When the reaction Hf(N(CH3)2)2Cp(NH)* → Hf(HN(CH3)2)(N(CH3)2)CpN* on Hf/N-terminated HfN(100) is calculated with rev-vdW-DF2 (remark: this method puts whole depositions too far uphill), the ΔE_rxn (species adsorbed separately) is 1.02 eV.
We ran optB88-vdW//rev-vdW-DF2 on HCOOH* → COOH* + H* on Ru(10-15) with 2.4 Me-amd per nm² (1.69 nm² cell, Me-amd: N,N'-dimethylacetamidinate) (remark: not checked against measurements) and found that its ΔE_rxn (species adsorbed separately) is -0.96 eV.
We ran r2SCAN+rVV10//rev-vdW-DF2 on the reaction Mo(N(CH3)2)3* → Mo(N(CH3)2)2* + N(CH3)2* on Si-terminated Mo5Si3(110) (remark: this method puts whole depositions too far uphill) and found that its ΔE_rxn (species adsorbed separately) is -1.22 eV.
We ran rev-vdW-DF2 on the reaction Al(CH3CH(CH2)CH3)Cl2* → AlCl2* + CH3CH(CH2)CH3* on Al-terminated D023-ZrAl3(110) (remark: this method puts whole depositions too far uphill) and found that its ΔE_rxn (species adsorbed separately) is 0.32 eV.
When CH3NC(CH3)N(ads) → CH3CNCH3(ads) + N(ads) on NiSi(010) (Ni/Si termination, b < a < c) is calculated with optB88-vdW//rev-vdW-DF2 (remark: not checked against measurements), the ΔE_rxn (species adsorbed separately) is -0.48 eV.
When the reaction In-O + H2S → In-SH + H-O of one molecule with one In-O bond in non-crystalline In2O3 (attack on In bonded to 6 O, cleaving one typical 2.14 Å bond to O that links 3 In, at 100° and 118° to that bond) is calculated with r2SCAN+rVV10 (remark: this method missed its lab check on reaction energies; a learned potential made the glass; other bonds change too; the search is unsure in glasses with a metal; the molecule falls apart with no barrier; the attacked bond doesn't fully break), the reaction energy relative to the gas-phase molecule and the pristine glass (negative = exothermic) is 2.46 eV.
When the reaction CH3CH* → CH3C* + H* on Al/Cu-terminated η2-CuAl(001) (axes b < c < a) is calculated with rev-vdW-DF2 (remark: not checked against measurements), the ΔE_rxn (species adsorbed separately) is 0.58 eV.
We ran r2SCAN+rVV10//rev-vdW-DF2 on the reaction Ir(CH2CHCH2)* → Ir* + CH2CHCH2* on Ir(100) (remark: this method puts whole depositions too far uphill) and found that its ΔE_rxn (species adsorbed separately) is 0.02 eV.
We ran rev-vdW-DF2 on Si3H8* dissociation into SiH3SiH2SiH2* and H* on Si-terminated TaSi2(10-12) with 6.5 preadsorbed I atoms per nm² (surface cell area 1.53 nm²) (remark: not checked against measurements; the surface itself rearranges; an adsorbed state may be short-lived; it may split as it lands; the search may have missed a lower arrangement of the layer) and found that its ΔE_rxn (species adsorbed separately) is 0.87 eV.
When CH3OH* dissociation to CH2OH* + H* on the RuAl(110) surface exposing both Al and Ru is calculated with r2SCAN+rVV10//rev-vdW-DF2 (remark: not checked against measurements; the slab's lower magnetic state isn't used), the ΔE_rxn (species adsorbed separately) is -0.38 eV.
When the ligand transfer F* + CF3COOH → CF3COO* + HF, which hands CF3COO to a top Zn atom (originally bonded to 4 F and 1 O) on fluorinated wurtzite ZnO(10-10) with 11.9 F/nm² (1.34 nm² surface cell) is calculated with HSE06-D3(BJ)//r2SCAN+rVV10 (remark: not checked against measurements; the product has a lower form; the surface is metastable, as it has a lower form), the net reaction energy including product desorption, relative to the separated reactants is -0.06 eV and the energy of the desorbed gaseous product relative to its adsorbed state is 0.47 eV.
When the reaction OH* → H* + O* on Ru/Si-terminated CsCl-type RuSi(110) precovered with 12.3 Si per nm² (surface cell area 0.97 nm²) is calculated with optB88-vdW//rev-vdW-DF2 (remark: not checked against measurements), the ΔE_rxn (species adsorbed separately) is -1.28 eV.
We ran r2SCAN+rVV10//rev-vdW-DF2 on the reaction Ni(tmeda)(C2H5)Cl* + H* → Ni(tmeda)Cl* + C2H6* on Al-terminated Ni2Al3(10-11) (tmeda: tetramethylethylenediamine) (remark: this method puts whole depositions too far uphill; a bond is so stretched that an adsorbate may be little more than its pieces; a pose with a barely broken bond is lower) and found that its ΔE_rxn (species adsorbed separately) is -1.25 eV.
When CH3I* dissociation to CH3* + I* on the CoSi2(110) surface exposing both Co and Si is calculated with optB88-vdW//rev-vdW-DF2 (remark: not checked against measurements), the ΔE_rxn (species adsorbed separately) is -1.14 eV.
When the reaction Ni(tmeda)* → Ni* + tmeda* on Si-terminated NiSi2(111) precovered with 5.2 Cl per nm² (1.15 nm² cell, tmeda: tetramethylethylenediamine) is calculated with r2SCAN+rVV10//rev-vdW-DF2 (remark: this method puts whole depositions too far uphill), the ΔE_rxn (species adsorbed separately) is 0.04 eV.
We ran HSE06-D3(BJ)//r2SCAN+rVV10 on the etch step (*Ge)2GeF2 + Cl(g) → (*Ge)GeClF2 + *Ge• (Cl• breaking the Ge-Ge back bond; once the site has reacted with 1 F2) on Ge(111) terminated with one F per outermost Ge atom (1.25 nm² surface cell) (remark: not checked against measurements; an adsorbed atom starts beneath the surface; the path was followed in a higher electronic state; without the halogen atom's spin-orbit coupling) and found that its ΔE from the separated reactants to the product is -1.90 eV.
We ran RPBE//rev-vdW-DF2 on H2O* + Br* → HBr* + OH* over Mo(321) at an Br precoverage of 6.3 per nm² (surface cell area 1.11 nm²) (remark: not checked against measurements) and found that its ΔE_rxn (species adsorbed separately) is 0.34 eV.
When the reaction Si-C + HBr → Si-Br + H-C of one molecule with one Si-C bond in amorphous organosilica (SiCOH) with a quarter of its siloxane linkages replaced by Si-CH2-Si (represented by Si32C16O48H32) (averaged over 3 representative bonds) is calculated with rev-vdW-DF2 on r2SCAN+rVV10 geometries (remark: the same calculation in r2SCAN+rVV10 missed its lab check on reaction energies; the glass is a bond-switching model), the reaction energy relative to the gas-phase molecule and the pristine glass (negative = exothermic) is 0.38 eV.
When Rh(CH2CHCH2)3* + O* -> Rh(CH2CHCH2)2(CH2CHCH)* + OH* on Rh (111) is calculated with r2SCAN+rVV10//rev-vdW-DF2 (remark: this method puts whole depositions too far uphill; the slab's lower magnetic state isn't used), the ΔE_rxn (species adsorbed separately) is -1.71 eV.
When the reaction PH3* → PH2* + H* on Al-terminated NiAl(100) is calculated with optB88-vdW//rev-vdW-DF2 (remark: not checked against measurements), the ΔE_rxn (species adsorbed separately) is -1.26 eV.
We ran rev-vdW-DF2 on the reaction NH3* + O* → NH2* + OH* on Pt(111) (remark: not checked against measurements) and found that its ΔE_rxn (species adsorbed separately) is 0.59 eV.
When the reaction Si-O + H2 → Si-H + H-O of one molecule with one Si-O bond in non-crystalline MgSiO3 (minimum over the sampled bonds of this type) is calculated with r2SCAN+rVV10 (remark: this method missed its lab check on reaction energies; a learned potential made the glass; the search is unsure in glasses with a metal), the reaction energy relative to the gas-phase molecule and the pristine glass (negative = exothermic) is 0.35 eV.
When the etch step (*P)2(*PH)InBr → the surface without it + InBr(g) (InBr leaving; once the site has reacted with 1 HBr) on clean (110) surface of InP (1.47 nm² surface cell) is calculated with r2SCAN+rVV10 (remark: not checked against measurements), the energy change of reaction through to fully separated products is 2.98 eV.
When the reaction Si-O + H2 → Si-H + H-O of one molecule with one Si-O bond in glassy SiO_x at x = 1.5 (Si44O66 structural model) (averaged over 3 representative bonds) is calculated with r2SCAN+rVV10 (remark: this method missed its lab check on reaction energies; the glass is a bond-switching model; at some sites the attacked bond doesn't fully break), the reaction energy relative to the gas-phase molecule and the pristine glass (negative = exothermic) is 1.67 eV.